First-principles data

| compound | space group | theory | total magnetic moment per atom [μB/atom] |
|---|---|---|---|
| KAc5Te6S6 | Pmm2 | r2SCAN+rVV10 | 0.00 |